First-principles data

When the (001) surface of BeGa2S4 (I-42m) is calculated with PBEsol, the surface energy is 0.69 J/m^2.
When Cs3CaEu4Mo8O32 (P1, no. 1) is calculated with HSE06, the computed band gap is 0.00 eV.
We ran r2SCAN on the (10-10) surface of Ba2NiSn6 (P-3m1) (remark: on (10−10), N next to Ba, H to Ba and Sn) and found that its dissociation barrier of adsorbed NH3 (r2SCAN) is 1.77 eV, its r2SCAN activation energy for NH3 dissociation from the gas phase is 1.14 eV and its ETS(NH3 dissociation, r²SCAN) is 1.143 eV.
We ran r2SCAN on ZrGeSb (P4/nmm, no. 129) and found that its ΔEf is -0.65 eV atom⁻¹.
We ran r2SCAN on the (103) surface of Ba16Cu32O31Se (Imm2) and found that its surface energy is 0.70 J/m^2.
We ran RPBE on CoNi3Ge4 (P2_1/m, no. 11) (face: (2 1 0)) (remark: on (210)) and found that its zero-charge potential calculated with the RPBE functional is 0.00 V and its RPBE electric double-layer capacitance is 16.1 μF/cm².
We ran the study of adsorption in HSE06 (starting from r2SCAN's structures) on a (1 1 1)-oriented surface of Ag2C3S3 (P-1, no. 2) (remark: at this coverage) and found that its DFT-HSE06 adsorption energy of atomic hydrogen is -0.184 eV and its difference in adsorption energy (H minus CO) at the HSE06 level is 0.25 eV.
We ran r2SCAN on Dy2Ga2Al (C2/m) and found that its elastic shear modulus is 54 GPa and its Young's modulus E is 131 GPa.